hybrid DFT (HSE06) gives a defect pair of La replacing Zr and Sc replacing Zr (LaZr–ScZr) in baddeleyite (zirconium(IV) oxide) (remark: the host may rearrange around La_Zr–Sc_Zr(0)) a net spin moment (charge 0) of 0 μB.
hybrid DFT (HSE06) predicts that C on N's site next to Mg on Si's site in beta-Si3N4 (P63/m) (remark: C_N–Mg_Si(+3) can rearrange into a lower defect; C_N–Mg_Si can rearrange into a lower defect) has a net spin moment (charge +3) of 0 μB.
hybrid DFT (HSE06) gives Al replacing Ga (AlGa) in GaN (gallium mononitride) a net spin moment (charge 0) of 0 μB.
hybrid DFT (HSE06) gives a defect pair of Ga replacing Si and N replacing O (GaSi–NO) in alpha-quartz silicon(IV) oxide (P3_221) (remark: the host may rearrange around Ga_Si–N_O(+3); Ga_Si–N_O(+3) may not be converged) a net spin moment (charge +3) of 1 μB.
hybrid DFT (HSE06) predicts that a defect pair of N replacing O and P replacing Si (NO–PSi) in tetragonal ZrSiO4 (zirconium(IV) silicate) (I4_1/amd) has a net spin moment (charge +2) of 0 μB, a net spin moment (charge +1) of 1 μB, a net spin moment (charge 0) of 0 μB and a net spin moment (charge -2) of 0 μB.
hybrid DFT (HSE06) predicts that Cu on Zn's site next to N on O's site in wurtzite ZnO (P63mc) has a net spin moment (charge +3) of 1 μB, a net spin moment (charge +2) of 2 μB, a net spin moment (charge 0) of 2 μB and a net spin moment (charge -1) of 1 μB.
hybrid DFT (HSE06) predicts that a defect pair of a Ge vacancy defect and an interstitial H atom (Vac_{Ge}–H_{i}) in zinc-blende Si0.5Ge0.5 (long-range-ordered alloy) (remark: v_Ge–H_i(-2) can rearrange into a lower defect) has a net spin moment (charge -2) of 1 μB.
hybrid DFT (HSE06) predicts that a defect pair of F replacing O and an Al vacancy defect (FO–VAl) in α-aluminum(III) oxide (R-3c) (remark: the host may rearrange around F_O–v_Al(+2); another spin is within 0.1 eV) has a net spin moment (charge +2) of 2 μB.